Simulation summary

Compound & Symmetry & Case & Functional & Remark & Result \\
\hline
CoAg$_4$Al$_3$ & No. 160 & - & PBEsol & - & density of states within about 0.4 eV of the Fermi level 0.433 states/eV per atom; spin polarisation near the Fermi level -14.76 %; largest spin moment on one atom 0.621 μB \\
Ba2Ag4InSn3 & C222 & - & LDA & - & density of states within about 0.4 eV of the Fermi level 0.504 states/eV per atom \\
Zr$_2$Ti$_3$NbN$_6$ & No. 156 & - & r²SCAN-L & - & density of states within about 0.4 eV of the Fermi level 0.416 states/eV per atom \\
Co3Si & P63/mmc & Cd substituting for Co, 1 in 18 & r2SCAN & - & density of states within about 0.4 eV of the Fermi level 1.096 states/eV per atom \\
La2Au3Zn6 & P31m & neutral Au-on-Zn antisite (8-fold site), 33-atom cell & HSEsol & - & density of states within about 0.4 eV of the Fermi level 0.486 states/eV per atom \\
HfZr$_3$S$_6$ & No. 12 & tellurium incorporated on the sulfur sublattice ($\mathrm{Te_{S}}$) (site 2 of 2), sublattice concentration 1/18 & GFN1-xTB (tight binding) & doubtful: the cells may differ in a second way, such as a distortion that only some of them made, so their differences needn't come from the stated change & density of states within about 0.4 eV of the Fermi level 1.912 states/eV per atom \\
anti-CdI2-type dititanium oxide & No. 164 & gadolinium incorporated on the titanium sublattice ($\mathrm{Gd_{Ti}}$), sublattice concentration 1/18 & PBEsol+SOC & - & density of states within about 0.4 eV of the Fermi level 0.531 states/eV per atom; net spin moment of the cell 6.964 μB; largest spin moment on one atom 6.737 μB; largest orbital moment on one atom, in size 0.029 μB \\
BaCaCo2O5 & P4/mmm & - & PBEsol & - & density of states within about 0.4 eV of the Fermi level 0.755 states/eV per atom; spin polarisation near the Fermi level -57.80 %; largest spin moment on one atom 1.388 μB \\
TaNbC$_2$ & No. 187 & tin incorporated on the niobium sublattice ($\mathrm{Sn_{Nb}}$), sublattice concentration 1/8 & PBEsol & doubtful & density of states within about 0.4 eV of the Fermi level 0.351 states/eV per atom \\
Hf$_2$Ti$_2$BiSb & No. 107 & indium incorporated on the antimony sublattice ($\mathrm{In_{Sb}}$), sublattice concentration 1/5 & HISS & - & density of states within about 0.4 eV of the Fermi level 0.450 states/eV per atom \\
SrCaLa$_2$In$_4$ & No. 166 & gallium incorporated on the indium sublattice ($\mathrm{Ga_{In}}$) (14-fold site), sublattice concentration 1/16 & r²SCAN+SOC & - & density of states within about 0.4 eV of the Fermi level 0.614 states/eV per atom \\
Mg$_4$NiPtS$_8$ & No. 12 & - & r2SCAN & - & density of states within about 0.4 eV of the Fermi level 0.327 states/eV per atom; energy of mixing from Mg2NiS4 and Mg2PtS4 in the Imma structure -0.294 meV/atom \\
ZrTa2N & P4/nmm & B substituting for N, 1 in 8 & r2SCAN & - & density of states within about 0.4 eV of the Fermi level 0.617 states/eV per atom \\
alpha-tin monoxide & No. 129 & antimony incorporated on the tin sublattice ($\mathrm{Sb_{Sn}}$), 6.25% Sb doping & vdW-DF-cx & - & density of states within about 0.4 eV of the Fermi level 0.079 states/eV per atom \\
MgNi4Ga3 & R-3m & In substituting for Ga (8-fold site), 1 in 12 & HSE06 & - & density of states within about 0.4 eV of the Fermi level 0.295 states/eV per atom \\
cubic BaMoO$_3$ & - & silicon incorporated on the molybdenum sublattice ($\mathrm{Si_{Mo}}$), sublattice concentration 1/8 & TM & - & density of states within about 0.4 eV of the Fermi level 0.366 states/eV per atom \\
Zr$_3$Pd$_3$Zn$_2$Al & No. 38 & neutral vacancy on the zirconium sublattice ($\mathrm{V_{Zr}}$) (site 2 of 2), 27-atom simulation cell & HSE06 & - & density of states within about 0.4 eV of the Fermi level 0.557 states/eV per atom \\
Pd$_{13}$Tl$_9$ & No. 164 & neutral vacancy on the palladium sublattice ($\mathrm{V_{Pd}}$) (site 1 of 4), 44-atom simulation cell & LDA & - & density of states within about 0.4 eV of the Fermi level 0.383 states/eV per atom \\
CoNiMn$_2$ & No. 123 & - & LDA & - & density of states within about 0.4 eV of the Fermi level 1.013 states/eV per atom; spin polarisation near the Fermi level 23.66 %; largest spin moment on one atom 3.066 μB \\
Sn$_2$GeSi & No. 186 & neutral germanium antisite on the silicon site ($\mathrm{Ge_{Si}}$), 32-atom simulation cell & LDA & - & density of states within about 0.4 eV of the Fermi level 0.232 states/eV per atom \\
1T-TaS2 & P-3m1 & O substituting for S, 5.56% O & r²SCAN+D3(BJ) & doubtful: the cells may differ in a second way, such as a distortion that only some of them made, so their differences needn't come from the stated change & density of states within about 0.4 eV of the Fermi level 0.377 states/eV per atom \\
Ag3Zn4Al2 & C2/m & neutral Ag vacancy (next to 2 Ag, 4 Al and 6 Zn), 36-atom cell & HSE03 & - & density of states within about 0.4 eV of the Fermi level 0.288 states/eV per atom \\
Nb2FeB2 & P4/mbm & - & optB86b-vdW & - & density of states within about 0.4 eV of the Fermi level 0.519 states/eV per atom; spin polarisation near the Fermi level 33.53 %; largest spin moment on one atom 1.724 μB \\
HfAuCu$_4$ & No. 216 & - & HSE06 & - & density of states within about 0.4 eV of the Fermi level 0.342 states/eV per atom \\
Sc8BiSb5 & I-4 & As substituting for Sb (site 1 of 2), 1 in 10 & PBEsol & - & density of states within about 0.4 eV of the Fermi level 0.937 states/eV per atom \\
CaPd$_6$In$_6$ & No. 12 & neutral calcium antisite on the indium site ($\mathrm{Ca_{In}}$) (6-fold site), 26-atom simulation cell & rev-vdW-DF2 & - & density of states within about 0.4 eV of the Fermi level 0.467 states/eV per atom \\
MgSc$_2$Hf & No. 123 & neutral vacancy on the scandium sublattice ($\mathrm{V_{Sc}}$), 48-atom simulation cell & optB88-vdW & - & density of states within about 0.4 eV of the Fermi level 1.085 states/eV per atom \\
ZrTaSn$_2$Se$_8$ & No. 10 & - & optB88-vdW & - & density of states within about 0.4 eV of the Fermi level 0.293 states/eV per atom \\
BaAg$_2$Al$_2$ & No. 139 & neutral vacancy on the barium sublattice ($\mathrm{V_{Ba}}$), 25-atom simulation cell & PBEsol & - & density of states within about 0.4 eV of the Fermi level 0.560 states/eV per atom \\
Pt$_5$SSe$_5$Te$_4$ & No. 156 & arsenic incorporated on the selenium sublattice ($\mathrm{As_{Se}}$) (site 4 of 5), sublattice concentration 1/15 & r²SCAN+D3(BJ) & - & density of states within about 0.4 eV of the Fermi level 0.309 states/eV per atom \\
MgNi$_2$In & No. 123 & neutral magnesium antisite on the nickel site ($\mathrm{Mg_{Ni}}$), 32-atom simulation cell & r2SCAN & - & density of states within about 0.4 eV of the Fermi level 0.503 states/eV per atom \\
BaCaPtAl & R3m & Au substituting for Pt, 25% Au & r²SCAN+D3(BJ)-ATM+SOC & - & density of states within about 0.4 eV of the Fermi level 0.861 states/eV per atom \\